{"compound": "4H-SiC(000-1) with one H on each top C atom, after adsorbing 6.1 O per nm²", "system": "0.98 nm² slab cell", "method": "HSE06//r2SCAN+rVV10", "remark": "a rebuilt layer, which a real surface needn't reach; on the hexagonally stacked one of this polytype's two terraces; r2SCAN+rVV10 missed its lab check on level shifts; this coverage is unstable against its neighbours, or a lower structure was missed", "shift of the vacuum level from the unmodified surface, relative to the potential deep in the slab [eV]": 0.22}
{"compound": "a rearranged form of amorphous Si3N4 with F and NH, after adsorbing 0.9 HF per nm²", "system": "1.16 nm² cell", "method": "RPBE//r2SCAN+rVV10", "remark": "a rebuilt layer, which a real surface needn't reach; one patch of a glass that a learned potential made", "shift of the vacuum level from the unmodified surface, relative to the potential deep in the slab [eV]": -0.13}
{"compound": "pristine monoclinic HfO2(-111) slab after adding 3.1 HCl per nm² as adsorbate", "system": "1.31 nm² slab cell", "method": "rev-vdW-DF2//r2SCAN+rVV10", "remark": "a rebuilt layer, which a real surface needn't reach", "shift of the vacuum level from the unmodified surface, relative to the potential deep in the slab [eV]": 0.24}
{"compound": "diamond(111), with one H on each top C atom, after replacing 18.3 H per nm² by F", "system": "0.88 nm² slab cell", "method": "rev-vdW-DF2//r2SCAN+rVV10", "remark": "r2SCAN+rVV10 missed its lab check on level shifts", "shift of the vacuum level from the unmodified surface, relative to the potential deep in the slab [eV]": 4.51}